| Crystal | Theory | Volume [Å³ per atom] |
|---|---|---|
| B1 barium oxide | PET-OMAD-S (machine-learned potential) | 20.9 |